r2SCAN meta-GGA gives niobium dioxyfluoride (Im3̄) a ΔE_f of -3.04 eV atom⁻¹.

r2SCAN meta-GGA gives Na3Mg2Hf2O6N (C2/m) a net magnetization of 0.00 μB/atom.

spin-polarised G₀W₀@HSE06 predicts that Fe₉O₁₀ (P1̄) has a separation between the conduction band edge and the lowest unoccupied d level in G₀W₀ starting from HSE06 of 0.00 eV.

DFT (PBEsol) gives Mg₂Ta₈V₃Be₃₆C₃₀ (P4/mmm) a V/N of 8.0 Å³ per atom.

r2SCAN meta-GGA gives the (101) face of ordered Cs₂Te₀.₅S₀.₅ (P4/mmm) a VBM depth below vacuum of 2.92 eV.

r2SCAN meta-GGA predicts that the (011̄8) face of MgGaAsPo (R3m) has a surface energy of 0.30 J/m².

r²SCAN+rVV10 predicts that Ag2HfGeO5 (P21/c) has a density ρ of 7.71 g/cm³, a formation energy ΔE_cp relative to the most competing phases of 51 meV atom⁻¹ and a cohesive energy of 5.42 eV atom⁻¹.

r2SCAN meta-GGA predicts that LiClO4 (Pnma) has a K_0 of 30 GPa.

r²SCAN+rVV10 predicts that GeBN₂Cl (Pca2₁) has a ΔE_f of -0.87 eV atom⁻¹.

r²SCAN+U gives Li₂RuWO₆ (R3) a ΔE_f of -1.97 eV atom⁻¹.

r2SCAN meta-GGA predicts that NaFeMoO₅ (C2/c) has a net magnetization of 0.00 μB/atom.

r²SCAN+rVV10 predicts that AgAsSe₃ (Pc) (treated as non-magnetic) has a V/N of 27.7 Å³ per atom.

r2SCAN meta-GGA gives LuNiO3 (Pnma) a density ρ of 9.18 g/cm³, a formation energy ΔE_cp relative to the most competing phases of -23 meV atom⁻¹, a cohesive energy of 6.00 eV atom⁻¹ and an electronic DOS g(E_F) of 0.13 per eV per atom.

diffusion Monte Carlo on cohesion (with LDA's fixed nodes) predicts that Se2Br2 (Aea2) has a DMC cohesive energy of 1.96 eV atom⁻¹.

r²SCAN+U gives NiHf(BO3)2 (R-3) a ΔE_f of -2.76 eV atom⁻¹.

r2SCAN meta-GGA gives tricobalt tetraselenide (C2/c) a maximum atomic magnetic moment μ_max of 2.08 Bohr magnetons, a saturation magnetization of 0.00 T, an abs(P(E_F)) of 0.00 % and an E(lowest non-FM order) − E(FM) of -24 meV per magnetic atom.

r2SCAN meta-GGA gives the (041) face of LaCoNi₄ (Cmmm) a surface energy of 1.80 J/m².

r2SCAN meta-GGA predicts that BaAu3GaS4 (Pc) has a density ρ of 6.72 g/cm³, a formation energy ΔE_cp relative to the most competing phases of 21 meV atom⁻¹ and a cohesive energy of 3.86 eV atom⁻¹.

r2SCAN meta-GGA gives LiAlSi₂ (Imm2) a ΔE_f of -0.12 eV atom⁻¹.

r2SCAN meta-GGA predicts that the (011) face of CrMnFeC (Pna2₁) has a surface energy of 2.16 J/m².

r2SCAN meta-GGA gives TlOsO₃ (P6₃/mmc) a maximum atomic magnetic moment μ_max of 0.91 Bohr magnetons, a saturation magnetization of 0.00 T and an E(lowest non-FM order) − E(FM) of -136 meV per magnetic atom.

r²SCAN+rVV10 predicts that the (011̄5) face of Co₄Pd (R3̄m) has a WF of 5.03 eV.

r²SCAN+rVV10 predicts that Pb₃YBiSe₃ (Pm3̄m) has a theoretical band gap of 0.00 eV.

r2SCAN meta-GGA predicts that AgNbF₆ (Fm3̄m) has a modulus of elasticity in shear of 5 GPa and a modulus of elasticity of 15 GPa.